Computed values

Crystal, Space group, Theory, 450 nm reflectance [%], 550 nm reflectance [%], 633 nm reflectance [%], 650 nm reflectance [%]
PtZnGe, P4/nmm, r2SCAN, 57, 57, 59, 60